Computed values

1. gas-phase proton-transfer reaction RuOClF₃ + HCl → RuOCl₂F₂ + HF: ωB97X-D3(BJ) activation entropy at 298 K and 1 bar (from separated reactants, singlet path) -153.6 J/(mol K), zero-point contribution to the activation enthalpy (from separated reactants, singlet path) 0.3 kJ/mol
2. the gas-phase protolysis Sn(CH3)2I2 + HI → Sn(CH3)I3 + CH4: ωB97X-D3(BJ) activation entropy at 298 K and 1 bar (from separated reactants, singlet path) -150.2 J/(mol K), zero-point contribution to the activation enthalpy (from separated reactants, singlet path) 0.9 kJ/mol
3. gas-phase protolysis AlH(CH3CH(CH3)O)(CH3) + H2 → AlH2(CH3CH(CH3)O) + CH4: ωB97X-D3(BJ) activation entropy at 298 K and 1 bar (from separated reactants, singlet path) -112.8 J/(mol K), zero-point contribution to the activation enthalpy (from separated reactants, singlet path) 12.4 kJ/mol
4. the gas-phase ligand exchange BBr3 + SiCl(CH3)3 → BBr2Cl + SiBr(CH3)3: ωB97X-D3(BJ) activation entropy at 298 K and 1 bar (from separated reactants, singlet path) -175.5 J/(mol K), zero-point contribution to the activation enthalpy (from separated reactants, singlet path) 3.2 kJ/mol
5. gas-phase oxidative addition Rh(acac)(cod) + CH4 → RhH(acac)(CH3)(cod), acac: acetylacetonate, cod: 1,5-cyclooctadiene: ωB97X-D3(BJ) activation entropy at 298 K and 1 bar (from separated reactants, singlet path) -134.7 J/(mol K), zero-point contribution to the activation enthalpy (from separated reactants, singlet path) -1.4 kJ/mol
6. the gas-phase addition MoOCl4 + H2S → Mo(OH)(SH)Cl4: ωB97X-D3(BJ) activation entropy at 298 K and 1 bar (from separated reactants, singlet path) -148.6 J/(mol K), zero-point contribution to the activation enthalpy (from separated reactants, singlet path) 1.7 kJ/mol
7. the gas-phase ligand exchange SiH2I2 + Si(CH3)3(N(CH3)2) → SiH2IN(CH3)2 + SiI(CH3)3: ωB97X-D3(BJ) activation entropy at 298 K and 1 bar (from separated reactants, singlet path) -222.7 J/(mol K), zero-point contribution to the activation enthalpy (from separated reactants, singlet path) 14.5 kJ/mol
8. abstraction reaction Ti(CH₃)Cl₃ + SiCl₃ → Ti(CH₃)Cl₂ + SiCl₄ in the gas phase: ωB97X-D3(BJ) activation entropy at 298 K and 1 bar (from separated reactants, doublet path) -181.6 J/(mol K), zero-point contribution to the activation enthalpy (from separated reactants, doublet path) 2.8 kJ/mol
9. gas-phase proton-transfer reaction In(CH₃)₂I + HI → In(CH₃)I₂ + CH₄: ωB97X-D3(BJ) activation entropy at 298 K and 1 bar (from separated reactants, singlet path) -141.5 J/(mol K), zero-point contribution to the activation enthalpy (from separated reactants, singlet path) -0.4 kJ/mol
10. gas-phase oxidative addition Ir(EtCp)(CO) + NH3 → IrH(EtCp)(NH2)(CO): ωB97X-D3(BJ) activation entropy at 298 K and 1 bar (from separated reactants, singlet path) -167.0 J/(mol K), zero-point contribution to the activation enthalpy (from separated reactants, singlet path) -1.7 kJ/mol
11. the gas-phase reaction Hf(MeCp)2(CH3)2 + SiH3OSiOSiH3 → Hf(Si(CH3)(OSiH3)2)(MeCp)2(CH3), second reactant: a molecular model of a twofold Si, which is a silylene; surface modeled: silica: ωB97X-D3(BJ) activation entropy at 298 K and 1 bar (from separated reactants, singlet path) -200.2 J/(mol K), zero-point contribution to the activation enthalpy (from separated reactants, singlet path) 6.1 kJ/mol
12. bimolecular gas-phase exchange Al(CH₃)₂Cl + SiH(CH₃)₃ → AlH(CH₃)Cl + Si(CH₃)₄: ωB97X-D3(BJ) activation entropy at 298 K and 1 bar (from separated reactants, singlet path) -187.8 J/(mol K), zero-point contribution to the activation enthalpy (from separated reactants, singlet path) 9.4 kJ/mol
13. gas-phase abstraction Rh(EtCp)(cod) + CH3 → Rh(cyclo[C(CHCH3)CHCHCHCH])(cod) + CH4, cod: 1,5-cyclooctadiene: ωB97X-D3(BJ) activation entropy at 298 K and 1 bar (from separated reactants, doublet path) -141.5 J/(mol K), zero-point contribution to the activation enthalpy (from separated reactants, doublet path) -3.1 kJ/mol
14. bimolecular gas-phase exchange SiBr₄ + TiCl₄ → SiBr₃Cl + TiBrCl₃: ωB97X-D3(BJ) activation entropy at 298 K and 1 bar (from separated reactants, singlet path) -167.8 J/(mol K), zero-point contribution to the activation enthalpy (from separated reactants, singlet path) 1.8 kJ/mol
15. the gas-phase ligand exchange AlH(CH3)Cl + SiH4 → AlH2Cl + SiH3CH3: ωB97X-D3(BJ) activation entropy at 298 K and 1 bar (from separated reactants, singlet path) -161.6 J/(mol K), zero-point contribution to the activation enthalpy (from separated reactants, singlet path) 12.9 kJ/mol
16. the gas-phase oxidative addition Pt(CH3)2(cod) + Cl2 → Pt(CH3)2(cod)Cl2, cod: 1,5-cyclooctadiene: ωB97X-D3(BJ) activation entropy at 298 K and 1 bar (from separated reactants, singlet path) -150.0 J/(mol K), zero-point contribution to the activation enthalpy (from separated reactants, singlet path) 2.5 kJ/mol
17. gas-phase proton-transfer reaction RuOF₄ + HBr → RuOBrF₃ + HF: ωB97X-D3(BJ) activation entropy at 298 K and 1 bar (from separated reactants, singlet path) -140.6 J/(mol K), zero-point contribution to the activation enthalpy (from separated reactants, singlet path) 0.3 kJ/mol
18. gas-phase protolysis of nickel acetylacetonate, Ni(acac)2 + HCOOH → Ni(HCOO)(acac) + Hacac, Hacac: acetylacetone (enol), acac: acetylacetonate: ωB97X-D3(BJ) (ωB97X-V for some structures) (remark: a ground state's spin is unsure) activation entropy at 298 K and 1 bar (from separated reactants, triplet path) -181.0 J/(mol K), zero-point contribution to the activation enthalpy (from separated reactants, triplet path) -2.8 kJ/mol
19. gas-phase oxidative addition Pt(acac)2 + N2H4 → Pt(acac)2(NH2)2, acac: acetylacetonate: ωB97X-D3(BJ) (remark: spin-contaminated) activation entropy at 298 K and 1 bar (from separated reactants, singlet path) -146.1 J/(mol K), zero-point contribution to the activation enthalpy (from separated reactants, singlet path) -8.4 kJ/mol
20. the gas-phase oxidative addition Rh(EtCp) + HF → RhH(EtCp)F: ωB97X-D3(BJ) activation entropy at 298 K and 1 bar (from separated reactants, triplet path) -128.2 J/(mol K), zero-point contribution to the activation enthalpy (from separated reactants, triplet path) -5.0 kJ/mol
21. the gas-phase reaction Sc(Me-amd)3 → Sc(Me-amd)2(CH3) + CH3NCNCH3, Me-amd: N,N'-dimethylacetamidinate: PBE0-D3(BJ) (remark: the same calculation in ωB97M-V missed its lab check on main-group barriers; the saddle lies below the separated products; a bond opens before this saddle, over an unknown barrier) activation entropy at 298 K and 1 bar (one step) 19 J/(mol K)
22. gas-phase protolysis of SiH₂(CH₃)(N(CH₃)₂) by H₂ to SiH₃N(CH₃)₂ + CH₄: ωB97X-D3(BJ) activation entropy at 298 K and 1 bar (from separated reactants, singlet path) -123.5 J/(mol K), zero-point contribution to the activation enthalpy (from separated reactants, singlet path) 15.0 kJ/mol
23. gas-phase abstraction Ti(CH3CH(CH3)O)4 + OH → Ti(CH3CH(CH2)O)(CH3CH(CH3)O)3 + H2O: ωB97X-D3(BJ) activation entropy at 298 K and 1 bar (from separated reactants, doublet path) -153.1 J/(mol K), zero-point contribution to the activation enthalpy (from separated reactants, doublet path) -3.5 kJ/mol
24. vapor-phase conversion of [Co(tmeda)Cl₂] and SiH(CH₃)₃ into [CoH(tmeda)Cl] and SiCl(CH₃)₃ via exchange of ligands, tmeda: tetramethylethylenediamine: ωB97X-D3(BJ) activation entropy at 298 K and 1 bar (from separated reactants, quartet path) -185.8 J/(mol K), zero-point contribution to the activation enthalpy (from separated reactants, quartet path) 2.9 kJ/mol